Computed values

| Compound | Space group | System | Functional | Remark | Isotropic ¹⁷O hyperfine constant A_iso [MHz] | Electron–nuclear dipolar coupling constant T for ¹⁷O (A∥ = A_iso + 2T) [MHz] |
|---|---|---|---|---|---|---|
| α-aluminium oxide | R-3c | C atom occupying an Al lattice site adjacent to an Y atom occupying an Al lattice site, charge 0, spin 1/2, about C1 symmetry, nucleus: O with 4 Al at 1.84 to 1.97 Å, 2.54 Å from the atom with the most spin | r²SCAN on HSE06 geometries | in a test radical the isotropic part was over 25% off the all-electron value | -7.41 | -3.04 |